clean (111) facet of Cu, trimethoxy(phenyl)silane adsorbed, 1.48 nm² slab cell, gas phase at 10 Pa by transition-state theory on r2SCAN+rVV10 → log10 θeq of the intact molecule at 250 °C, neglecting reactions -0.8
a-SiO2 with a surface OH coverage of 4.1 per nm², Mo(CO)6 adsorbed on a full inhibitor layer of 1,3-dimethylimidazol-2-ylidene (bound by IMe + H* → C5H9N2*; 0.7 per nm²), 1.45 nm² slab cell, gas phase at 10 Pa by transition-state theory on ωB97M-V//r2SCAN+rVV10 (remark: not checked against measurements; one patch of a glass that a learned potential made; the slab has a lower form; with estimated vibrations) → log10 θeq of the intact molecule at 250 °C, neglecting reactions -7.2
amorphous Si3N4 with 4.3 NH2 and 4.3 NH per nm², pivalic acid adsorbed, 1.16 nm² cell, gas at 10 Pa by transition-state theory on HSE06-D3(BJ)//r2SCAN+rVV10 (remark: not checked against measurements; one patch of a glass that a learned potential made; the slab has a lower form) → log10 θeq of the intact molecule at 250 °C, neglecting reactions -3.6
clean (0001) facet of Ru, bis(2,4-dimethylpentadienyl)ruthenium adsorbed on a full inhibitor layer of acetylacetone (enol) (bound by Hacac → C5H7O2* + ½ H2; 2.5 per nm²), 1.57 nm² slab cell, gas phase at 10 Pa by transition-state theory on rev-vdW-DF2//r2SCAN+rVV10 (remark: not checked against measurements; with estimated vibrations) → log10 θeq of the intact molecule at 250 °C, neglecting reactions -8.9
clean (100) surface of TiN, bis(ethylcyclopentadienyl)ruthenium adsorbed on a full inhibitor layer of pivalic acid (bound by tBuCOOH → C5H9O2* + ½ H2; 3.9 per nm²), 1.78 nm² slab cell, gas phase at 10 Pa by transition-state theory on rev-vdW-DF2//r2SCAN+rVV10 (remark: not checked against measurements; its electronic state is in doubt; the reference layer relaxed to a lower form; with estimated vibrations) → log10 θeq of the intact molecule at 250 °C, neglecting reactions -10.6
amorphous Al2O3 with 7.2 OH per nm², MoCl5 adsorbed on a full inhibitor layer of ethanethiol (bound by EtSH + OH* → C2H5S* + H2O; 4.5 per nm²), less one molecule per cell,, 1.11 nm² cell, gas at 10 Pa by transition-state theory on optB88-vdW//r2SCAN+rVV10 (remark: not checked against measurements; one patch of a glass that a learned potential made; the slab has a lower form; with estimated vibrations) → log10 θeq of the intact molecule at 400 °C, neglecting reactions -3.1
hydroxylated m-ZrO2(-111) slab carrying 4.5 bridging OH per nm², bis(cyclopentadienyl)ruthenium adsorbed, 1.33 nm² slab cell, gas phase at 10 Pa by transition-state theory on HSE06-D3(BJ)//r2SCAN+rVV10 (remark: not checked against measurements) → log10 θeq of the intact molecule at 250 °C, neglecting reactions -3.3
bare W(110), Mo(C6H6)2 adsorbed on a full inhibitor layer of bis(dimethylamino)dimethylsilane (bound by SiMe2(NMe2)2 → SiC4H12N* + C2H6N*; 1.3 per nm²), 1.48 nm² cell, gas at 10 Pa by transition-state theory on rev-vdW-DF2//r2SCAN+rVV10 (remark: not checked against measurements; a structure isn't fully relaxed; with estimated vibrations) → log10 θeq of the intact molecule at 250 °C, neglecting reactions -8.5
a-HfO2 with a surface OH coverage of 6.7 per nm², bis(ethylcyclopentadienyl)ruthenium adsorbed on a full inhibitor layer of 3-hexyne (bound by hexyne + H* → C6H11*; 2.5 per nm²), 1.19 nm² slab cell, gas phase at 10 Pa by transition-state theory on r2SCAN+rVV10 (remark: not checked against measurements; one patch of a glass that a learned potential made; with estimated vibrations) → log10 θeq of the intact molecule at 250 °C, neglecting reactions -7.7
clean (110) facet of Mo, MoO2Cl2 adsorbed on a full inhibitor layer of butylamine (bound by BuNH2 → C4H10N* + ½ H2; 5.9 per nm²), 1.54 nm² slab cell, gas phase at 10 Pa by transition-state theory on optB88-vdW//r2SCAN+rVV10 (remark: not checked against measurements; it binds more strongly between the inhibitors; the adsorbed precursor is ionized, so this holds only at about one per cell; with estimated vibrations) → log10 θeq of the intact molecule at 400 °C, neglecting reactions -7.5